DFT results

With DFT-PBEsol, we obtain for plutonium phosphide (Fm$\bar{3}$m, No. 225) a net magnetization of 2.45 μB/atom. In experiments on it, the saturation moment per atom is 0.25 μB (NaCl type, approximate).
With DFT-PBEsol, we obtain for Zn$_{\mathrm{Al}}$ in Al$_{2}$GaCuRh$_{2}$Hf$_{3}$ (Cm, No. 8) (1 out of 6) a substitution energy E$_{sub}$ of 0.52 eV.
With hybrid DFT (HSE06), we obtain for neutral Vac$_{\mathrm{Ti}}$ (site 1 of 3) in Ni$_{6}$Ti$_{5}$Mg (C2/m, No. 12) (supercell of 24 atoms) a D(E) averaged from about 0.4 eV below to about 0.4 eV above E$_{F}$ of 0.555 states/eV per atom.
With DFT-PBEsol, we obtain for a neutral H interstitial in NbCo4Ag (F-43m) (24-atom cell, from the pure elements) a defect formation energy of 0.19 eV.
Calculations on BeHfSi (P63/mmc) with hybrid DFT (HSE06) yield a theoretical ε(lowest unoccupied) − ε(highest occupied) of 0.000 eV.
Calculations on neutral Vac$_{\mathrm{Ga}}$ (site 6 of 6) in AlGa$_{6}$As$_{4}$Sb$_{3}$ (Cm, No. 8) (vs. pure elements, 42 atoms/cell) with DFT (LDA) (remark: doubtful: it includes the strain energy of another functional's geometry) yield a defect formation energy of 2.78 eV.
Calculations on ordered Sn$_{0.125}$Ge$_{0.75}$Si$_{0.125}$ (Cm, No. 8) with r²SCAN+SOC yield a D(E) averaged from about 0.4 eV below to about 0.4 eV above E$_{F}$ of 0.044 states/eV per atom.
Calculations on a neutral C vacancy (site 2 of 2) in Zr5C4N (C2/m) (30-atom cell) with DFT-PBEsol (remark: doubtful: it relaxed to a cell whose proportions differ from the given one's by over 8%) yield a D(E) averaged from about 0.4 eV below to about 0.4 eV above E$_{F}$ of 0.230 states/eV per atom.